First-principles data

Within PBEsol, an As dopant on a Ge site in Ti$_{5}$Ge$_{2}$Bi (space group Fmmm) (1-in-8 replacement) is found to have an energy of substitution of -0.7 eV.
A Sb dopant on a Ge site in ordered Ge$_{0.2}$Si$_{0.8}$ (space group I4$_{1}$/a) (1-in-8 replacement) was studied in r2SCAN+SOC, where its energy of substitution equals 1.1 eV.
Within AM05, Al substituting for Cu in CuCNS (space group P63mc) (1 in 18) (remark: doubtful: it includes the strain energy of another functional's geometry) is found to have an energy of substitution of 2.2 eV.
Sc substituting for Ag in L12 Pt3Ag (space group Pm-3m) (1 in 8) was studied in PBEsol, where its energy of substitution equals -4.3 eV.
A B dopant on a C site (site 2 of 2) in Hf$_{5}$Ga$_{2}$C$_{3}$ (space group C2/m) (1-in-9 replacement) was studied in HSE06, where its energy of substitution equals 1.3 eV.
A Cl dopant on a Te site in Ge$_{7}$S$_{2}$Se$_{4}$Te (space group R3m) (1-in-4 replacement) was studied in PBEsol (remark: doubtful: it relaxed to a cell whose proportions differ from the given one's by over 8%), where its energy of substitution equals -0.2 eV.
Bi substituting for Te (next to 3 Pb and 3 Sn) in Pb3Sn2HgTe6 (space group P-1) (1 in 18) was studied in MACE-MPA-0 (machine-learned potential), where its energy of substitution equals 1.0 eV.
A B dopant on a Zn site in Zn$_{2}$SiO$_{4}$-II (1-in-12 replacement) was studied in PBEsol (remark: doubtful), where its energy of substitution equals 1.0 eV.